Calculated properties

Compound & Symmetry & Functional & Result \\
\hline
Ba12Pd5Ag & C2/m & r2SCAN+rVV10 & mean atoms-in-molecules (AIM) basin volume for Ba 46.9 Å3; mean atoms-in-molecules (AIM) basin volume for Pd 43.2 Å3; mean atoms-in-molecules (AIM) basin volume for Ag 47.2 Å3 \\
Ba$_2$USbSe$_6$ & No. 14 & r2SCAN+rVV10 & magnetic moment per atom 0.0 μB per atom \\